Simulation summary

## 3R-MoSSe in R3m, +1.5% biaxial strain in the (0001) plane
GFN1-xTB (tight binding) results
remark: doubtful: it relaxed to a cell whose proportions differ from the given one's by over 8%
mean atomic volume: 19.3 Å^3/atom

## tetragonal RuRhGa2 intermetallic in P4/mmm, No. 123
HSE06 hybrid DFT results
calculated VBM–CBM gap: 0.00 eV

## InGaS2Se in Cmc21, -1.5% uniaxial strain along [010]
r2SCAN+rVV10 results
mean atomic volume: 23.1 Å^3/atom

## tetragonal rubidium cadmium hydride Rb3CdH5 in I4/mcm, No. 140, (001) in-plane biaxial strain of +1.6%
r2SCAN meta-GGA results
a-axis lattice constant: 8.086 Å
unit-cell parameter c: 12.01 Å
D_calc: 3.163 g cm⁻³
average nearest-neighbor distance ⟨dNN⟩: 2.323 Å
distance from rubidium to the closest atom in its first coordination shell: 2.898 Å
maximum first-shell Rb–neighbour separation r_max: 3.365 Å